Calculated properties

ScAl (Pm-3m), Re solute, rich limits set by the pure elements or spontaneous vacancies, ignoring other compounds | DFT (r2SCAN) (remark: this method missed its lab check) | equilibrium activation energy of diffusion by Al vacancies, from its most stable site (Sc-rich): 3.58 eV | equilibrium activation energy of diffusion by Al vacancies, from its most stable site (Al-rich): 4.56 eV
PtAl2 (Fm-3m), Hf solute, rich limits set by the pure elements or spontaneous vacancies, ignoring other compounds | PBEsol on r²SCAN geometries (remark: the same calculation in r2SCAN missed its lab check) | equilibrium activation energy of diffusion by Al vacancies, from its most stable site (Pt-rich): 2.01 eV | equilibrium activation energy of diffusion by Al vacancies, from its most stable site (Al-rich): 3.31 eV
AuAl2 (Fm-3m), dissolved Li, rich limits set by the pure elements or spontaneous vacancies, ignoring other compounds | PBEsol on r²SCAN geometries (remark: the same calculation in r2SCAN missed its lab check) | equilibrium activation energy of diffusion by Al vacancies, from its most stable site (Au-rich): 2.18 eV | equilibrium activation energy of diffusion by Al vacancies, from its most stable site (Al-rich): 2.86 eV